First-principles data

With PBEsol ΔSCF on r²SCAN+rVV10 geometries, we obtain for a surface Ni atom (bonded to 6 Si, and to Si of the adsorbate; 1.3 Å below the adsorbate-free surface's top heavy atom) beside reacted SiH2 (split into SiH (on Ni and Si) and H (on Ni)) on bare Pnma-NiSi(010) (shortest cell edge along b) (0.89 nm⁻² coverage) (remark: its lab check passed, but had no case like this; the thin slab distorts; the surface is metastable, as it has a lower form; its calibration, in a metal, may not carry over; other products may be lower) a Ni 2p3/2 BE (vs. E_F, one-point calibration to experiment) of 853.36 eV.

Calculations on a surface Ni atom (bonded to 8 Al and 6 Ni; 2.1 Å below the surface's top heavy atom; one of 8 alike) of clean NiAl(110) surface with PBEsol ΔSCF on r²SCAN+rVV10 geometries (remark: its lab check passed, but had no case like this) yield a Ni 2p3/2 BE (vs. E_F, one-point calibration to experiment) of 852.82 eV and an E_B(Ni 2p3/2) − E_B(substrate Ni 2p3/2) of -0.05 eV.